Q: What does r2SCAN+D4 give for As2O3 [P1]?
A: The net moment is 0.00 μB per atom.

Q: What does r2SCAN+U give for Ni3Ba4O9 [P312, no. 149] (remark: the magnetic order is undecided)?
A: The net moment is 0.00 μB per atom.

Task: estimate the r2SCAN+rVV10 result for Cr2InAgTe4 [I-42m, no. 121].
Answer: net moment 1.00 μB per atom

Q: What does rev-vdW-DF2 give for CuBr3 [P3121, no. 152]?
A: The net moment is 0.00 μB per atom.

Task: estimate the r2SCAN meta-GGA result for Cr3RbO8 [P-3m1, no. 164].
Answer: net moment 0.00 μB per atom

Q: What does GGA-PBE give for HoAu4 [Pmm2] (remark: 4f moments left out)?
A: The net moment is 0.00 μB per atom.

Task: estimate the r2SCAN meta-GGA result for Gd12Co4Cu3 [Immm].
Answer: net moment 4.65 μB per atom

Q: What does r2SCAN+rVV10 give for CsLiAu2Te2 [Cccm]?
A: The net moment is 0.00 μB per atom.

Task: estimate the GGA-PBE result for CoSiP [Pmn21, no. 31].
Answer: net moment 0.00 μB per atom

Task: estimate the r2SCAN meta-GGA result for cadmium sulfate [I-42m, no. 121].
Answer: net moment 0.00 μB per atom

Task: estimate the GGA-PBE result for defect chalcopyrite In2HgTe4.
Answer: net moment 0.00 μB per atom

Q: What does r2SCAN meta-GGA give for Lu2Ni12As7 [P-6]?
A: The net moment is 0.00 μB per atom.